Within vdW-DF3-opt2, Ti2Ta4Nb(010) in P-1 (18.3 Å thick) (remark: doubtful: it includes the strain energy of another functional's geometry) is found to have a surface energy of 2.6 J/m².